First-principles data

Crystal & Symmetry & Functional & Result \\
\hline
Ho2(C2O4)(HPO3)2·4H2O & P-1 & r2SCAN & elastic stiffness C24 8.9 GPa; elastic stiffness C25 2.8 GPa; elastic stiffness C26 -15.2 GPa; elastic stiffness C34 7.7 GPa; elastic stiffness C35 13.6 GPa; elastic stiffness C36 -3.3 GPa \\
AuSb2H4F16 & P-1 & r2SCAN+rVV10 & elastic stiffness C24 0.2 GPa; elastic stiffness C25 2.0 GPa; elastic stiffness C26 -2.3 GPa; elastic stiffness C34 0.6 GPa; elastic stiffness C35 4.8 GPa; elastic stiffness C36 1.2 GPa \\
SrCu2GaF8 & P-1 & r2SCAN & elastic stiffness C11 54.8 GPa; elastic stiffness C12 40.0 GPa; elastic stiffness C13 39.9 GPa; elastic stiffness C22 84.5 GPa; elastic stiffness C23 36.1 GPa; elastic stiffness C33 90.4 GPa \\
Mg16AgAl12 & Cm & r2SCAN & elastic stiffness C46 -1.5 GPa \\
YCu11Ga & C2/m & r2SCAN & elastic stiffness C11 225 GPa; elastic stiffness C12 96.7 GPa; elastic stiffness C13 89.5 GPa; elastic stiffness C22 185 GPa; elastic stiffness C23 123 GPa; elastic stiffness C33 195 GPa \\
ScIn2CrO6 & R3 & r2SCAN+U & elastic stiffness C11 326 GPa; elastic stiffness C12 160 GPa; elastic stiffness C13 127 GPa; elastic stiffness C33 248 GPa; elastic stiffness C44 89.7 GPa; elastic stiffness C14 3.2 GPa \\
MgMnIr2 & P4/mmm & r2SCAN & elastic stiffness C11 358 GPa; elastic stiffness C12 71.5 GPa; elastic stiffness C13 146 GPa; elastic stiffness C33 281 GPa; elastic stiffness C44 143 GPa; elastic stiffness C66 70.1 GPa \\
C16H28N2O5 & P1 & r2SCAN+rVV10 & elastic stiffness C24 0.8 GPa; elastic stiffness C25 -0.8 GPa; elastic stiffness C26 -4.0 GPa; elastic stiffness C34 -0.9 GPa; elastic stiffness C35 -10.5 GPa; elastic stiffness C36 4.4 GPa \\
Sr3CaBi2O9 & P-1 & r2SCAN & elastic stiffness C44 47.8 GPa; elastic stiffness C55 57.2 GPa; elastic stiffness C66 41.7 GPa; elastic stiffness C14 4.1 GPa; elastic stiffness C15 -2.9 GPa; elastic stiffness C16 10.6 GPa \\
AgBSe2 & P2_1 & r2SCAN+rVV10 & elastic stiffness C44 27.8 GPa; elastic stiffness C55 18.5 GPa; elastic stiffness C66 8.9 GPa; elastic stiffness C15 -3.2 GPa; elastic stiffness C25 -2.6 GPa; elastic stiffness C35 -0.5 GPa \\
C11H23FeN2SSi2 & P-1 & r2SCAN+rVV10 & elastic stiffness C44 4.3 GPa; elastic stiffness C55 6.7 GPa; elastic stiffness C66 4.9 GPa; elastic stiffness C14 -0.1 GPa; elastic stiffness C15 -0.9 GPa; elastic stiffness C16 -2.2 GPa \\
C8H8O6Zn & C2/c & r2SCAN+rVV10 & elastic stiffness C44 9.8 GPa; elastic stiffness C55 13.6 GPa; elastic stiffness C66 7.5 GPa; elastic stiffness C15 0.4 GPa; elastic stiffness C25 4.8 GPa; elastic stiffness C35 -10.7 GPa \\